Crystal; System; Method; Remark; Result
SiH3SiH2 adsorbed on Ni/Si-terminated NiSi(111) precovered with 1.9 (Cp) per nm²; 1.54 nm² cell; rev-vdW-DF2; -; "nearest-neighbor distance from adsorbate Si to surface Si 2.36 Å; r_max(Si–H), adsorbate-internal bonds 1.51 Å; adsorbate Si–Si bond length 2.35 Å"
SiH₃SiH₂ adsorbed on the O-precovered (12.1 nm⁻²), Si-terminated (112) surface of tetragonal MoSi₂; A = 1.24 nm²; rev-vdW-DF2; "the surface itself rearranges; the layer has a lower arrangement that the search missed; may include a further rebuilding of the surface"; "nearest-neighbor distance from adsorbate Si to surface Si 2.38 Å; d_min(H–Si), adsorbate H to surface Si 1.89 Å; r_max(Si–H), adsorbate-internal bonds 1.54 Å; adsorbate Si–Si bond length 2.34 Å"